Computed values

Within DFT (r2SCAN), Mg5ZnO6 (P-6m2) is found to have a median optical transition energy of 10.90 eV.
K2TiTeO6 (Fm-3m) was studied in DFT (r2SCAN) (remark: doubtful: two programs disagree under PBEsol), where its median optical transition energy equals 6.686 eV.
Within evGW0@r2SCAN, Mg2AlNbO6 (Fm-3m) is found to have a median optical transition energy of 9.228 eV.
Li1 P1 Sr1 (P6₃/mmc) (same cell size and shape as LiSrAs) was studied in DFT (r2SCAN), where its median optical transition energy equals 4.129 eV.
Within MS2, K2 Na2 S1 Se1 (P4mm) is found to have a median optical transition energy of 6.278 eV.
C6 Cs2 N6 Os1 Zn1 (Fm3̄m) was studied in DFT (PBEsol), where its median optical transition energy equals 8.128 eV and its hole effective mass (harmonic mean over directions) equals 1.615 m_0.
Within rMGGAC, Li1 N1 S1 Sr2 (P4/mmm) is found to have a median optical transition energy of 5.816 eV.
I1 O3 Rb1 (Pmn2₁) was studied in G0W0+BSE, where its median optical transition energy equals 7.887 eV.